Computed values

1. TiNbC [P3m1], (11-20) surface, 4.6 Å film: PET-MAD-S 1.6 (machine-learned potential) surface formation energy 3.16 J/m2
2. LiPd2Sb [Fm-3m], (110) surface, 11.3 Å film: WC surface formation energy 0.97 J/m2
3. NiB [Cmcm], (001) surface, 5.9 Å film: SevenNet-0 (machine-learned potential) surface formation energy 1.91 J/m2
4. orthorhombic C1 Ge4 Si5 [Imm2], (100) surface, t$_{film}$ = 5.6 Å: PET-OMat-S (machine-learned potential) surface formation energy 0.96 J/m2
5. Pb5S4Se [Immm], (010) surface, 11.9 Å film: DFT (LDA) (remark: doubtful: it includes the strain energy of another functional's geometry) surface formation energy 0.30 J/m2
6. trirutile magnesium tantalate, (001) surface, t$_{film}$ = 9.2 Å: CHGNet 0.3.0 (machine-learned potential) surface formation energy 1.49 J/m2
7. monoclinic yttrium scandate [P2$_{1}$/m], (010) surface, t$_{film}$ = 3.7 Å: PET-OMat-S (machine-learned potential) surface formation energy 0.94 J/m2
8. B2 YRh [Pm$\bar{3}$m], (110) surface, t$_{film}$ = 14.4 Å: rev-vdW-DF2 (remark: doubtful: it includes the strain energy of another functional's geometry) surface formation energy 1.50 J/m2